Simulation summary

| Formula | System | Method | Remark | E(+4/+2) − E_V, with E_V of amorphous InGaZnO₄ [eV] |
|---|---|---|---|---|
| O vacancy plus 2 H near the a-SiO₂/a-InGaZnO₄ heterointerface, model 2 | 0.4 Å into the amorphous SiO2 from interface 1 | TASK | one site in one model; the passivant doesn't stay bonded at the defect; includes a wider rearrangement of the stack; an unsure charge correction; its depth differs with its charge; the same calculation in HSE06 missed its lab check | 0.66 |